Simulation summary

Q: What does rev-vdW-DF2 give for the reaction CCHCHCCHC* → CHCCHCHC* + C* on Ru(10-11) (remark: the barrier may be too low, as DFT didn't follow the whole path)?
A: The C–C separation in the transition state of the bond undergoing scission is 1.96 angstrom, the magnitude of the TS imaginary frequency with the slab atoms held fixed is 220 cm-1, the net charge on the adsorbate at the saddle point (Bader partitioning) is -1.57 e and the ΔZPE‡ (forward) is -0.07 eV.

Task: estimate the r²SCAN+rVV10 result for polar orthorhombic (Pca21) Hf0.25Zr0.75O2 with uncompensated vacancies on 6.25% of the O sites (stress-free, one quasi-random Zr24Hf8O60 cell, single domain, axis 1 the long one and 3 along the polarization as counted from fluorite) (remark: not checked against measurements).
Answer: piezoelectric coefficient e33 -2.17 C m⁻², piezoelectric coefficient e31 -1.37 C m⁻², piezoelectric coefficient e32 -1.73 C m⁻², piezoelectric coefficient e15 -0.21 C m⁻² and piezoelectric coefficient e24 0.63 C m⁻²

Task: estimate the HSE06 ΔSCF on r²SCAN+rVV10 geometries result for a C atom (in C6H15HfN2; bonded to 3 H and C; C-C 1.51 Å) of the adsorbed product of the step O-Hf(NEtMe)3* → O-Hf(NEtMe)(NMeCHMe)* + HNEtMe (earlier: Hf(NEtMe)4 binds at O-H and loses NEtMe as HNEtMe) on (-111)-oriented monoclinic HfO2 after surface hydroxylation (2.3 × 10¹⁴ terminal and 2.3 × 10¹⁴ bridging OH groups/cm²) (at a coverage of 0.76/nm²) (remark: not checked against measurements; the product may have lower forms).
Answer: C 1s XPS chemical shift with respect to C bonded to 3 H and one C in gaseous tetrakis(ethylmethylamido)hafnium -0.51 eV

Q: What does PBEsol give for a single Sb adatom on a free monolayer of MoS2, with one top S in 16 missing (unreacted on the surface) (remark: the same calculation in r2SCAN+rVV10 missed its lab check)?
A: The energy released on adsorbing a free atom from vacuum (positive if exothermic) is 3.67 eV.